First-principles data

Formula & Symmetry & Case & Theory & Result \\
\hline
HfSiC$_2$ & #186 & - & HSEsol & calculated smallest direct gap 1.683 eV \\
CdAl2Se4 & Fd-3m & on the lattice of CdCr2Se4 & LDA & orientationally averaged effective hole mass (harmonic average) 0.550 m0 \\